Calculated properties

Formula; Symmetry; System; Functional; Remark; Formation energy [eV]
HNiOF; R3m; neutral point defect V(Ni), vs. pure elements, 28 atoms/cell; DFT-PBEsol; doubtful; 1.9
TaW3Mo3N7; Cm; neutral W vacancy (site 1 of 3), 42-atom cell, from the pure elements; r2SCAN+D3(BJ)-ATM; -; -1.8